Computed values

DFT (LDA) run on tetrataenite (FeNi) finished: electronic DOS in a window of about ±0.2 eV centered on the Fermi energy = 0.663 states/eV per atom, mean Fermi speed = 4.421 10⁵ m/s, near-EF spin polarization = -30.01 %, maximum site-projected spin moment = 2.482 Bohr magnetons [measured: Fe0.5Ni0.5 (alloy, Fm-3m): ordered moment 2.6 μB (for Fe, neutron diffraction and magnetometry)]
AM05 run on Co3Pt2Cu3 in P4mm, no. 99, -3% biaxial strain in the (001) plane finished: electronic DOS in a window of about ±0.2 eV centered on the Fermi energy = 0.867 states/eV per atom, near-EF spin polarization = -52.23 %, maximum site-projected spin moment = 1.778 Bohr magnetons
DFT (PBEsol) run on Ca2La in Fd-3m finished: electronic DOS in a window of about ±0.2 eV centered on the Fermi energy = 2.712 states/eV per atom
RPBE run on face-centered tetragonal indium, at 4 GPa finished: electronic DOS in a window of about ±0.2 eV centered on the Fermi energy = 0.442 states/eV per atom, mean Fermi speed = 15.08 10⁵ m/s
PBE+D3(BJ) run on ReWSe4 in P-6m2 finished: electronic DOS in a window of about ±0.2 eV centered on the Fermi energy = 0.548 states/eV per atom, near-EF spin polarization = 11.08 %, maximum site-projected spin moment = 0.324 Bohr magnetons
DFT (PBE) run on YIr2Si2 in I4/mmm, no. 139 finished: electronic DOS in a window of about ±0.2 eV centered on the Fermi energy = 0.346 states/eV per atom
DFT (PBEsol) run on In2PSb in R3m, at 2 GPa (remark: doubtful) finished: electronic DOS in a window of about ±0.2 eV centered on the Fermi energy = 0.060 states/eV per atom
GFN1-xTB (tight binding) run on NbWS4 in Cm, -1.5% uniaxial strain along [010] finished: electronic DOS in a window of about ±0.2 eV centered on the Fermi energy = 0.677 states/eV per atom, elastic strain energy = 1.451 meV atom⁻¹, applied uniaxial stress (σ > 0 for tension) = -2.287 GPa
rSCAN run on In2Al2AsSb3 in Imm2, no. 44, at 2 GPa finished: electronic DOS in a window of about ±0.2 eV centered on the Fermi energy = 0.446 states/eV per atom
DFT (PBE) run on CsCl-type LuAu, -1% biaxial strain in the (111) plane finished: electronic DOS in a window of about ±0.2 eV centered on the Fermi energy = 0.488 states/eV per atom, mean Fermi speed = 7.221 10⁵ m/s, elastic strain energy = 2.077 meV atom⁻¹, mean in-plane stress σ∥ (positive = tensile) = -1.495 GPa
DFT (PBE) run on Ni3Ag3Ga2 in Pmmm, no. 47 finished: electronic DOS in a window of about ±0.2 eV centered on the Fermi energy = 0.441 states/eV per atom
LDA (VWN) run on MoTe2 (molybdenum ditelluride), 2D form, +1.5% uniaxial strain along a shortest lattice vector (remark: doubtful) finished: electronic DOS in a window of about ±0.2 eV centered on the Fermi energy = 0.169 states/eV per atom